compound & case & functional & ε$_{HOMO}$ of the product slab relative to the vacuum level after removal of any volatile product [eV] & energy of the slab's lowest unoccupied state relative to the vacuum level after reaction and removal of any gas-phase product [eV] & reaction-induced change in the cell's outward surface dipole, with any gaseous byproduct removed, relative to the surface before the step [e Å] \\
\hline
α-cristobalite SiO$_{2}$(101) with a single-silanol surface concentration of 4.9 × 10¹⁴ cm⁻² & reaction O-SiH2(NHtBu)* + NH2 → O-SiH(NHtBu)* + NH3 (hydrogen abstraction by a radical; following O-H* + SiH2(NHtBu)2 → O-SiH2(NHtBu)* + tBuNH2; the grafted Si is bonded to one O of the surface), computational cell spanning 1.63 nm^2 & r²SCAN+rVV10 & -4.89 & -2.56 & -0.04 \\